DFT results

HSE06 hybrid DFT predicts that monoclinic Cu2HgHfS3Se (space group Cm) has a computed min. direct gap of 1.714 eV.